According to SevenNet-0 (machine-learned potential), tetragonal CuSbAs₂ in I-42d has a ΔH_f of 0.07 eV atom⁻¹.

At the SevenNet-l3i5 (machine-learned potential) level, Al4ZrNbO10 in Amm2 shows a ΔH_f of -2.88 eV atom⁻¹.

At the MACE-MPA-0 (machine-learned potential) level, rhombohedral Ce₂Rh₃Al in R-3m shows a ΔH_f of -0.89 eV atom⁻¹.

According to r²SCAN, monoclinic CuZnS₂O₈ in C2/m has a ΔH_f of -1.39 eV atom⁻¹.

According to MACE-MPA-0 (machine-learned potential), tetragonal Hg₂SSe in I4₁/amd has a ΔH_f of -0.02 eV atom⁻¹.

According to PET-MAD-S 1.6 (machine-learned potential), orthorhombic TlF in Pbcm (remark: doubtful: it includes the strain energy of another functional's geometry) has a ΔH_f of -1.91 eV atom⁻¹. As measured, it has a formation enthalpy of -324.7 kJ/mol (298 K).

According to rev-vdW-DF2, tetragonal CrAg₂ in I4/mmm (remark: doubtful: it includes the strain energy of another functional's geometry) has a ΔH_f of 0.44 eV atom⁻¹.

At the RPA@r2SCAN level, HI in Pnma shows a ΔH_f of -0.12 eV atom⁻¹.

At the MS-PBEl level, tetragonal RbCuMnTe₂ in I-4m2 (remark: doubtful: it includes the strain energy of another functional's geometry) shows a ΔH_f of -0.58 eV atom⁻¹.

At the GGA-PBEsol level, AuCuO2 in R-3m shows a ΔH_f of -0.03 eV atom⁻¹.

According to GGA-PBEsol, orthorhombic Zn₂Cd₂SSe₂Te in Amm2 has a ΔH_f of -0.54 eV atom⁻¹.

According to HSE, tetragonal TiMo₄ in I4/m (remark: doubtful: it includes the strain energy of another functional's geometry) has a ΔH_f of -0.10 eV atom⁻¹.